Computed values

AlGaK<sub>4</sub>Li<sub>2</sub>P<sub>4</sub> (I222, No. 23) (pressurized to 6 GPa) was studied in r²SCAN, where its harmonic mean of the directional hole effective masses equals 0.909 m₀.
Within r²SCAN, Mg2SeTe (Cm) (Cm order) is found to have a harmonic mean of the directional hole effective masses of 0.610 m₀ and a relative energy E<sub>rel</sub> (reference: P3m1 ordering) of -3.656 meV/atom.
Cs<sub>6</sub>NbS<sub>8</sub>Ta (P-43m, No. 215) was studied in HLE17, where its harmonic mean of the directional hole effective masses equals 3.010 m₀.
C<sub>2</sub>N<sub>2</sub>Se<sub>2</sub>Sn (P-1, No. 2) was studied in r2SCAN+rVV10, where its harmonic mean of the directional hole effective masses equals 0.642 m₀.
Within rev-vdW-DF2, Mo3WTe8 (Imm2) (-1.6% uniaxial strain along [100]) (remark: doubtful) is found to have a harmonic mean of the directional hole effective masses of 0.657 m₀.
Within TASK, BaIn<sub>2</sub>O<sub>4</sub> (I4/mmm, No. 139) (lattice parameters set to SrIn<sub>2</sub>O<sub>4</sub> values) is found to have a harmonic mean of the directional hole effective masses of 1.420 m₀.
Within BLYP, GaO<sub>3</sub>Si (P-31m, No. 162) (shear strain of +1.5% between the [1-100] and [0001] directions) is found to have a harmonic mean of the directional hole effective masses of 0.534 m₀, an E<sub>strained</sub> − E<sub>unstrained</sub> of 0.332 meV/atom and a shear stress τ of 0.556 GPa.
Within r²SCAN, AsB<sub>5</sub>P<sub>2</sub>Sb<sub>2</sub> (Imm2, No. 44) is found to have a harmonic mean of the directional hole effective masses of 0.230 m₀, a Voigt–Reuss–Hill shear modulus of 122.3 GPa, a modulus of elasticity (Hill average) of 280.9 GPa, a ν (Hill average) of 0.148 and an estimated Vickers hardness (empirical correlation) of 18.47 GPa.
CsH (cesium hydride) (Pm-3m, No. 221) was studied in PBEsol, where its harmonic mean of the directional hole effective masses equals 0.381 m₀.
Within PBEsol, LiBa2CuAs2 (P-6m2) is found to have a harmonic mean of the directional hole effective masses of 0.125 m₀.
SO3 (P21/c) (+6.75% shear strain between [001] and [010]) was studied in LDA, where its harmonic mean of the directional hole effective masses equals 3.593 m₀.
Within mBJ, Ca<sub>2</sub>O<sub>6</sub>SnTi (Fm-3m, No. 225) is found to have a harmonic mean of the directional hole effective masses of 1.429 m₀.
Al<sub>2</sub>LaO<sub>6</sub>Y (Imm2, No. 44) was studied in rev-vdW-DF2 (remark: doubtful), where its harmonic mean of the directional hole effective masses equals 1.038 m₀.
Mg<sub>4</sub>MnSe<sub>4</sub>Te (I-4, No. 82) was studied in r2SCAN+rVV10, where its harmonic mean of the directional hole effective masses equals 0.544 m₀ and its max. atomic spin moment m<sub>s</sub> equals 4.460 μB.
Within rev-vdW-DF2, InS<sub>3</sub>Sn (C2/m, No. 12) (lattice parameters set to InGeS<sub>3</sub> values) (remark: doubtful) is found to have a harmonic mean of the directional hole effective masses of 0.599 m₀.
Within HLE16, Cl<sub>5</sub>Cs<sub>2</sub>Tl (I4mm, No. 107) (+1.5% axial strain in the [110] direction) (remark: doubtful) is found to have a harmonic mean of the directional hole effective masses of 3.584 m₀.
Within PBEsol, Au<sub>2</sub>GeS<sub>4</sub>Zn (Pmn2<sub>1</sub>, No. 31) (remark: doubtful) is found to have a harmonic mean of the directional hole effective masses of 0.724 m₀.
MgP<sub>2</sub>Pb (I-42d, No. 122) (+0.8% axial strain in the [001] direction) was studied in PBEsol, where its harmonic mean of the directional hole effective masses equals 0.142 m₀, its median optical transition energy equals 2.587 eV, its E<sub>strained</sub> − E<sub>unstrained</sub> equals 0.200 meV/atom and its axial stress under uniaxial loading (tensile positive) equals 0.316 GPa.
Within mBJ, SiC2N4 (Pn-3m) (+3% biaxial strain in the (001) plane) (remark: doubtful) is found to have a harmonic mean of the directional hole effective masses of 1.152 m₀.
Ge<sub>5</sub>Si<sub>2</sub> (R3m, No. 160) (pressurized to 1.5 GPa) was studied in GFN1-xTB (tight binding) (remark: doubtful: the gap is so narrow that the bands may be inverted), where its harmonic mean of the directional hole effective masses equals 0.091 m₀.
Within r²SCAN, double perovskite CoNbO<sub>6</sub>Sr<sub>2</sub> (Fm-3m, No. 225) (remark: doubtful) is found to have a harmonic mean of the directional hole effective masses of 3.090 m₀.
Within PBEsol, InAl5P2As4 (P3m1) (-1% biaxial strain in the (0001) plane) is found to have a harmonic mean of the directional hole effective masses of 0.264 m₀, a median optical transition energy of 4.286 eV, an E<sub>strained</sub> − E<sub>unstrained</sub> of 2.322 meV/atom and an average in-plane stress (tensile positive) of -1.624 GPa.
LuTaO4 (Cmc21) was studied in LAK, where its harmonic mean of the directional hole effective masses equals 1.867 m₀.
Sn3Si3N8 (Pm) was studied in r²SCAN (remark: doubtful), where its harmonic mean of the directional hole effective masses equals 2.190 m₀.